First-principles data

1. Al-doped wurtzite Ga0.75Sc0.25N with Al on 25% of cation sites, 0 GPa, one Ga24Sc12Al12N48 quasirandom supercell, spatially uniform +P to −P switching through P6_3/mmc: DFT-PBEsol (remark: the same calculation in r2SCAN+rVV10 missed its lab check; real films switch at far lower fields) intrinsic coercive field from the maximum slope of the switching path, forward 21.4 MV/cm, intrinsic coercive field for backward switching, from the steepest slope of the energy path 21.3 MV/cm
2. Gd-doped wurtzite Ga0.75Sc0.25N with Gd on 12.5% of cation sites, 0 GPa, one Ga30Sc12Gd6N48 quasirandom supercell, spatially uniform +P to −P switching through P6_3/mmc: DFT (LDA) (remark: the same calculation in r2SCAN+rVV10 missed its lab check; real films switch at far lower fields) intrinsic coercive field from the maximum slope of the switching path, forward 17.7 MV/cm, intrinsic coercive field for backward switching, from the steepest slope of the energy path 17.9 MV/cm
3. Yb-doped wurtzite GaN with Yb on 33.3% of cation sites, 0 GPa, one Ga32Yb16N48 quasirandom supercell, spatially uniform +P to −P switching through P6_3/mmc: DFT (LDA) (remark: the same calculation in r2SCAN+rVV10 missed its lab check; real films switch at far lower fields) intrinsic coercive field from the maximum slope of the switching path, forward 21.1 MV/cm, intrinsic coercive field for backward switching, from the steepest slope of the energy path 21.2 MV/cm
4. Pca2_1 ZrO2:Ge with 6.25% Ge on the cation sublattice and 1.56% uncompensated O vacancies on the O sublattice, zero stress, single Zr30Ge2O63 SQS, homogeneous polarization switching via Pbcm, O ions crossing the cation planes: DFT-PBEsol (remark: the same calculation in r2SCAN+rVV10 missed its lab check; real films switch at far lower fields) intrinsic coercive field from the maximum slope of the switching path, forward 14.1 MV/cm, intrinsic coercive field for backward switching, from the steepest slope of the energy path 14.3 MV/cm
5. Ti-alloyed polar Pca2₁ Hf0.5Zr0.5O2 with Ti on 6.25% of cation sites, uniform switching through the tetragonal structure, (111) film, ε_biax = -3%, one quasirandom Hf15Zr15Ti2O64 cell: DFT-r2SCAN (remark: the same calculation in r2SCAN+rVV10 missed its lab check; real films switch at far lower fields) intrinsic coercive field from the maximum slope of the switching path, forward 10.6 MV/cm, intrinsic coercive field for backward switching, from the steepest slope of the energy path 10.5 MV/cm
6. polar orthorhombic (Pca21) HfO2 with Al on 3.12% of the cation sites and Nb on 3.12% of the cation sites, zero stress, single Hf30AlNbO64 SQS, homogeneous polarization switching via Pbcm, O ions crossing the cation planes: r²SCAN+rVV10 (remark: this method missed its lab check; real films switch at far lower fields) intrinsic coercive field from the maximum slope of the switching path, forward 15.7 MV/cm, intrinsic coercive field for backward switching, from the steepest slope of the energy path 15.6 MV/cm
7. Mg-doped wurtzite ZnO with Mg on 50% of cation sites, 0 GPa, one Zn24Mg24O48 quasirandom supercell, spatially uniform +P to −P switching through P6_3/mmc: r²SCAN+rVV10 (remark: this method missed its lab check; real films switch at far lower fields) intrinsic coercive field from the maximum slope of the switching path, forward 9.2 MV/cm, intrinsic coercive field for backward switching, from the steepest slope of the energy path 9.3 MV/cm
8. polar orthorhombic Hf0.5Zr0.5O2 whose cation sites are 12.5% Gd and 6.25% Ti, with 3.12% of the O sites vacant to compensate, zero stress, single Hf13Zr13Gd4Ti2O62 SQS, homogeneous polarization switching via Pbcm, O ions crossing the cation planes: DFT-r2SCAN (remark: the same calculation in r2SCAN+rVV10 missed its lab check; the polar phase is strongly distorted; real films switch at far lower fields) intrinsic coercive field from the maximum slope of the switching path, forward 15.6 MV/cm, intrinsic coercive field for backward switching, from the steepest slope of the energy path 22.2 MV/cm
9. HfO2 with molybdenum on 6.25% of its cation sites and charge-compensating vacancies on 3.12% of its cation sites, in the polar orthorhombic Pca2_1 phase, zero stress, single Hf29Mo2O64 SQS, homogeneous polarization switching via the tetragonal phase: DFT (LDA) (remark: the same calculation in r2SCAN+rVV10 missed its lab check; the tetragonal structure is distorted; real films switch at far lower fields) intrinsic coercive field from the maximum slope of the switching path, forward 21.7 MV/cm, intrinsic coercive field for backward switching, from the steepest slope of the energy path 13.6 MV/cm
10. Ce-alloyed polar Pca2₁ ZrO2 with Ce on 18.8% of cation sites, zero stress, single Zr26Ce6O64 SQS, homogeneous polarization switching via the tetragonal phase: DFT (LDA) (remark: the same calculation in r2SCAN+rVV10 missed its lab check; real films switch at far lower fields) intrinsic coercive field from the maximum slope of the switching path, forward 8.0 MV/cm, intrinsic coercive field for backward switching, from the steepest slope of the energy path 8.3 MV/cm
11. cation–anion codoped Pca2₁ HfO2 (Sc on 12.5% of cation sites, F on 6.25% of anion sites), fully relaxed at zero stress, one Hf28Sc4O60F4 special quasirandom structure, uniform switching path that exchanges the polar and spacer layers: r²SCAN+rVV10 (remark: this method missed its lab check; another path to the same state is lower; real films switch at far lower fields) intrinsic coercive field from the maximum slope of the switching path, forward 19.0 MV/cm, intrinsic coercive field for backward switching, from the steepest slope of the energy path 11.5 MV/cm
12. polar orthorhombic (Pca21) Hf0.5Zr0.5O2 with Gd on 6.25% of the cation sites and compensating vacancies on 1.56% of the O sites, (111) film at -1% biaxial strain, one quasi-random Hf15Zr15Gd2O63 cell, uniform polarization reversal through the tetragonal structure: r²SCAN+rVV10 (remark: this method missed its lab check; the tetragonal structure is distorted; real films switch at far lower fields) intrinsic coercive field from the maximum slope of the switching path, forward 10.3 MV/cm, intrinsic coercive field for backward switching, from the steepest slope of the energy path 8.3 MV/cm
13. Pca2₁ HfO2 with 3.12% Mg on cation sites, compensated by vacancies on 1.56% of O sites, uniform switching through the tetragonal structure, (111) film, ε_biax = 0%, one quasirandom Hf31MgO63 cell: r²SCAN+rVV10 (remark: this method missed its lab check; the tetragonal structure is distorted; real films switch at far lower fields) intrinsic coercive field from the maximum slope of the switching path, forward 17.3 MV/cm, intrinsic coercive field for backward switching, from the steepest slope of the energy path 15.5 MV/cm
14. polar orthorhombic (Pca21) ZrO2 with Ti on 6.25% of the cation sites, (001) film at -1% biaxial strain, one quasi-random Zr30Ti2O64 cell, uniform polarization reversal with the polar and spacer layers swapping roles: DFT-PBEsol (remark: the same calculation in r2SCAN+rVV10 missed its lab check; real films switch at far lower fields) intrinsic coercive field from the maximum slope of the switching path, forward 10.7 MV/cm, intrinsic coercive field for backward switching, from the steepest slope of the energy path 10.7 MV/cm
15. Pca2₁ ZrO2 with 9.38% Pb on cation sites, compensated by vacancies on 4.69% of O sites, zero stress, single Zr29Pb3O61 SQS, homogeneous polarization switching via Pbcm, O ions crossing the cation planes: r²SCAN+rVV10 (remark: this method missed its lab check; real films switch at far lower fields) intrinsic coercive field from the maximum slope of the switching path, forward 12.1 MV/cm, intrinsic coercive field for backward switching, from the steepest slope of the energy path 13.3 MV/cm
16. Ce-alloyed polar Pca2₁ Hf0.5Zr0.5O2 with Ce on 6.25% of cation sites, uniform switching through the tetragonal structure, (001) film, ε_biax = 0%, one quasirandom Hf15Zr15Ce2O64 cell: r²SCAN+rVV10 (remark: this method missed its lab check; real films switch at far lower fields) intrinsic coercive field from the maximum slope of the switching path, forward 12.2 MV/cm, intrinsic coercive field for backward switching, from the steepest slope of the energy path 11.8 MV/cm
17. wurtzite GaN with Dy on 8.33% of the cation sites, stress-free, one quasi-random Ga44Dy4N48 cell, uniform polarization reversal through the layered hexagonal structure: r²SCAN+rVV10 (remark: this method missed its lab check; real films switch at far lower fields) intrinsic coercive field from the maximum slope of the switching path, forward 36.3 MV/cm, intrinsic coercive field for backward switching, from the steepest slope of the energy path 36.4 MV/cm
18. Pca2₁ HfO2, (111) orientation, -1% biaxial strain, uniform P reversal, polar ↔ spacer layer exchange: DFT-r2SCAN (remark: the same calculation in r2SCAN+rVV10 missed its lab check; another path to the same state is lower; real films switch at far lower fields) intrinsic coercive field from the maximum slope of the switching path, forward 14.3 MV/cm, intrinsic coercive field for backward switching, from the steepest slope of the energy path 14.3 MV/cm
19. polar orthorhombic Hf0.5Zr0.5O2 whose cation sites are 6.25% Al and 3.12% Ce, with 1.56% of the O sites vacant to compensate, zero stress, single Zr15Hf14Al2CeO63 SQS, homogeneous polarization switching via Pbcm, O ions crossing the cation planes: DFT-PBEsol (remark: the same calculation in r2SCAN+rVV10 missed its lab check; real films switch at far lower fields) intrinsic coercive field from the maximum slope of the switching path, forward 14.7 MV/cm, intrinsic coercive field for backward switching, from the steepest slope of the energy path 15.0 MV/cm
20. Lu-doped wurtzite GaN with Lu on 8.33% of cation sites, (0001) film, +3% biaxial strain, Ga44Lu4N48 SQS cell, homogeneous polarization switching via the h-BN-like structure: DFT (LDA) (remark: the same calculation in r2SCAN+rVV10 missed its lab check; real films switch at far lower fields) intrinsic coercive field from the maximum slope of the switching path, forward 30.6 MV/cm, intrinsic coercive field for backward switching, from the steepest slope of the energy path 30.6 MV/cm
21. polar orthorhombic (Pca21) HfO2 with Er on 6.25% of the cation sites and compensating vacancies on 1.56% of the O sites, stress-free, one quasi-random Hf30Er2O63 cell, uniform polarization reversal through the tetragonal structure: r²SCAN+rVV10 (remark: this method missed its lab check; the tetragonal structure is distorted; real films switch at far lower fields) intrinsic coercive field from the maximum slope of the switching path, forward 16.9 MV/cm, intrinsic coercive field for backward switching, from the steepest slope of the energy path 13.2 MV/cm
22. polar orthorhombic (Pca21) Hf0.5Zr0.5O2 with Gd on 12.5% of the cation sites and Ta on 12.5% of the cation sites, zero stress, single Hf12Zr12Gd4Ta4O64 SQS, homogeneous polarization switching via Pbcm, O ions crossing the cation planes: DFT-r2SCAN (remark: the same calculation in r2SCAN+rVV10 missed its lab check; real films switch at far lower fields) intrinsic coercive field from the maximum slope of the switching path, forward 15.7 MV/cm, intrinsic coercive field for backward switching, from the steepest slope of the energy path 16.1 MV/cm
23. polar orthorhombic HfO2 whose cation sites are 12.5% Al and 6.25% Ti, with 3.12% of the O sites vacant to compensate, fully relaxed at zero stress, one Hf26Al4Ti2O62 special quasirandom structure, uniform switching path that exchanges the polar and spacer layers: r²SCAN+rVV10 (remark: this method missed its lab check; the polar phase is strongly distorted; real films switch at far lower fields) intrinsic coercive field from the maximum slope of the switching path, forward 8.6 MV/cm, intrinsic coercive field for backward switching, from the steepest slope of the energy path 13.8 MV/cm
24. polar orthorhombic (Pca21) HfO2 with Y on 6.25% of the cation sites, Sc on 6.25% of the cation sites and compensating vacancies on 3.12% of the O sites, stress-free, one quasi-random Hf28Y2Sc2O62 cell, uniform polarization reversal through the tetragonal structure: r²SCAN+rVV10 (remark: this method missed its lab check; real films switch at far lower fields) intrinsic coercive field from the maximum slope of the switching path, forward 10.2 MV/cm, intrinsic coercive field for backward switching, from the steepest slope of the energy path 7.9 MV/cm